Calculated properties

| formula | symmetry | theory | permittivity at 633 nm (ε1) | permittivity at 633 nm (ε2) |
|---|---|---|---|---|
| tetragonal Hf$_4$Ir$_5$Zn | P4/mmm, No. 123 | DFT-r2SCAN | 2.3 | 15 |
| tetragonal Ta$_3$VMo$_2$ | P4/mmm, No. 123 | DFT-r2SCAN | -0.88 | 18 |